## CaCuLaS$_{2}$Se [Cmcm]
r²SCAN results
barycentre of the filled part of the Se 4p band referenced to the valence band edge E$_{v}$: -2.61 eV
number of 3p electrons per sulfur atom in filled states: 5.0
barycentre of the filled part of the S 3p band referenced to the valence band edge E$_{v}$: -2.56 eV

## K2SiAs2 [Ibam]
r2SCAN+rVV10 results
barycentre of the filled part of the As 4p band referenced to the valence band edge E$_{v}$: -2.15 eV

## Rb2SnTe2 [Cmc21]
r2SCAN+rVV10 results
barycentre of the filled part of the Te 5s band referenced to the valence band edge E$_{v}$: -10.18 eV
number of 5p electrons per tellurium atom in filled states: 4.8
barycentre of the filled part of the Te 5p band referenced to the valence band edge E$_{v}$: -1.41 eV

## InLiNa$_{2}$Sb$_{2}$ [Ibam]
r2SCAN+rVV10 results
barycentre of the filled part of the Sb 5p band referenced to the valence band edge E$_{v}$: -1.81 eV